Calculated properties

compound	symmetry	case	functional	atomic volume [Å³ per atom]
tetragonal V2MoGe2	P4/mbm	+2% biaxial strain in the (110) plane	r²SCAN	15